{"compound": "trigonal HgZnTe2", "space_group": "#156", "system": "+1.5% uniaxial strain along [0001], other dimensions held", "method": "PET-OMat-S (machine-learned potential)", "lowest optical phonon at the zone centre (negative if imaginary) [cm⁻¹]": 29.60}
{"compound": "trigonal Al3P2As", "space_group": "#156", "system": "+2.4% biaxial strain in the (0001) plane", "method": "DFT (PBE)", "lowest optical phonon at the zone centre (negative if imaginary) [cm⁻¹]": 80.54, "mean electronic relative permittivity": 8.736}
{"compound": "cubic TiCoBi", "space_group": "#216", "method": "DFT (PBEsol)", "lowest optical phonon at the zone centre (negative if imaginary) [cm⁻¹]": 206.9, "mean electronic relative permittivity": 22.16, "long-wavelength refractive index (mean over directions)": 4.708, "birefringence (extraordinary less ordinary index)": 0.000}
{"compound": "monoclinic Sn2CO6", "space_group": "#5", "method": "r2SCAN meta-GGA", "lowest optical phonon at the zone centre (negative if imaginary) [cm⁻¹]": 80.80}
{"compound": "Pb2CGe", "space_group": "R3m", "method": "SevenNet-l3i5 (machine-learned potential)", "lowest optical phonon at the zone centre (negative if imaginary) [cm⁻¹]": 15.20}
{"compound": "CsCl-type RbBr", "space_group": "#221", "system": "+2.25% uniaxial strain along [110], other dimensions held", "method": "r2SCAN meta-GGA", "lowest optical phonon at the zone centre (negative if imaginary) [cm⁻¹]": 68.93}
{"compound": "SnSi", "space_group": "F-43m", "system": "-3% biaxial strain in the (111) plane", "method": "DFT (PBEsol)", "lowest optical phonon at the zone centre (negative if imaginary) [cm⁻¹]": 354.5}
{"compound": "monoclinic CdIn2Se2Te2", "space_group": "#5", "method": "PBEsol+D3(BJ)", "lowest optical phonon at the zone centre (negative if imaginary) [cm⁻¹]": 46.68}
{"compound": "triclinic Sc8InGaAl2N12", "space_group": "#2", "system": "-4.5% biaxial strain in the (001) plane, other dimensions held", "method": "r2SCAN meta-GGA", "lowest optical phonon at the zone centre (negative if imaginary) [cm⁻¹]": 156.8}
{"compound": "orthorhombic AlPS4", "space_group": "#23", "system": "+1.6% biaxial strain in the (001) plane", "method": "rev-vdW-DF2", "lowest optical phonon at the zone centre (negative if imaginary) [cm⁻¹]": 75.85}
{"compound": "cubic YAu2Tl", "space_group": "#225", "method": "DFT (PBEsol)", "lowest optical phonon at the zone centre (negative if imaginary) [cm⁻¹]": 69.56}
{"compound": "hexagonal Be", "space_group": "#194", "system": "-0.8% biaxial strain in the (0001) plane", "method": "AM05", "remark": "doubtful", "lowest optical phonon at the zone centre (negative if imaginary) [cm⁻¹]": 494.9}
{"compound": "Cd4HgTe5", "space_group": "R3m", "method": "PET-MAD-S 1.6 (machine-learned potential)", "lowest optical phonon at the zone centre (negative if imaginary) [cm⁻¹]": 10.99}
{"compound": "rhombohedral Mn2PI", "space_group": "#166", "method": "SevenNet-0 (machine-learned potential)", "remark": "not the ground state; doubtful: it relaxed to a cell whose proportions differ from the given one's by over 8%", "lowest optical phonon at the zone centre (negative if imaginary) [cm⁻¹]": 13.53}
{"compound": "hexagonal Zn4InScO7", "space_group": "#194", "method": "SevenNet-l3i5 (machine-learned potential)", "lowest optical phonon at the zone centre (negative if imaginary) [cm⁻¹]": 27.20}
{"compound": "MgZnO2", "space_group": "R-3m", "system": "-3% biaxial strain in the (0001) plane", "method": "DFT (PBEsol)", "lowest optical phonon at the zone centre (negative if imaginary) [cm⁻¹]": 174.4, "mean electronic relative permittivity": 3.944}